Calculated properties

rev-vdW-DF2//r²SCAN+rVV10 predicts that the reaction Ru(chd)(CO)2* + H2 → Ru(chd)(CO)(H2)* + CO on hydroxylated monoclinic ZrO2(-111), with 4.5 bridging OH per nm², carrying the product of Ru(chd)(CO)3 → Ru(chd)(CO)2* + CO (A = 1.33 nm² per cell) (remark: not checked against measurements) has a ΔE‡ (from the adsorbed state) of 1.44 eV, an ETS − E(separated reactants) of 1.33 eV, a reaction energy from the separated reactants to the adsorbed products of 1.10 eV, a ΔE_rxn (separated reactants → separated products) of 1.40 eV and an energy cost of desorbing the volatile by-product of 0.30 eV.

transition-state theory on rev-vdW-DF2//r²SCAN+rVV10 gives the reaction C5H9O2* + H2 → tBuCOOH + H* at a full inhibitor layer of pivalic acid (bound by tBuCOOH → C5H9O2* + ½ H2; 3.9 per nm²) on clean TiN(100) (A = 1.78 nm², P = 10 Pa) (remark: r2SCAN+rVV10 missed its lab check on layers' densities and losses; a higher saddle may lie on the way; the reference surface relaxed to a lower form) an Arrhenius parameter Ea for the rate constant from the adsorbed state at 250 °C of 1.90 eV, a log10 of the rate constant from the adsorbed state in s⁻¹ at 250 °C of -6.4, a log10 of the reverse rate constant in s⁻¹ at 250 °C of 12.8 and a log10 of the probability of reaction per gas-surface collision at 250 °C of -20.0.

rev-vdW-DF2//r²SCAN+rVV10 gives TaCl5 adsorbed on a full inhibitor layer of (dimethylamino)trimethylsilane (bound by SiMe3(NMe2) → SiC5H14N* + ½ H2; 1.9 per nm²) on Ru(0001) (clean surface) (A = 1.57 nm² per cell) (remark: not checked against measurements; it binds more strongly between the inhibitors; the adsorbed precursor is ionized, so this holds only at about one per cell) a molecular ΔE_ads (negative for binding) of -0.72 eV.

transition-state theory on ωB97M-V//r²SCAN+rVV10 predicts that the reaction Ru(tmm)(CO)3 → Ru(tmm)(CO)2* + CO (Ru(tmm)(CO)3 = tricarbonyl(trimethylenemethane)ruthenium) at a full inhibitor layer of butanethiol (bound by BuSH → C4H9S* + H*; 0.8 per nm²) on pristine amorphous HfO₂ (A = 1.19 nm², P = 10 Pa) (remark: not checked against measurements; from a constrained structure, not a true saddle; one patch of a glass that a learned potential made; with estimated vibrations) has a log10 of the rate constant from the adsorbed state in s⁻¹ at 250 °C of -8.6.